pristine iridium (111) substrate, surface Ir atom (bonded to 9 Ir, and to Ru of the adsorbate; level with the adsorbate-free surface's top heavy atom; one of 2 alike) beside reacted RuCp2 (split into C10H8Ru (on Ir) and 2 × H (on Ir)), at a coverage of 0.98/nm² by r2SCAN ΔSCF on r2SCAN+rVV10 geometries (remark: its lab check passed, but had no case like this; other products may be lower) → Fermi-referenced Ir 4f7/2 XPS binding energy calibrated to a single measured peak 60.34 eV, Ir 4f7/2 chemical shift referenced to the substrate's own Ir 4f7/2 line -0.47 eV, Ir 4f7/2 CLS in the initial-state approximation, relative to the substrate peak -0.47 eV, relaxation contribution to the Ir 4f7/2 chemical shift with respect to the substrate peak 0.00 eV
isolated slab with 5 metal-atom layers built from bulk P21/c ZrO2 in the (111) orientation, 4 O adsorbed as peroxide per 49 Å² cell on each surface by one-shot HSE06 on r2SCAN+rVV10 orbitals and geometries (remark: not checked against measurements; the k-mesh can miss a band edge) → χ (bulk CBM, two-surface average) 3.82 eV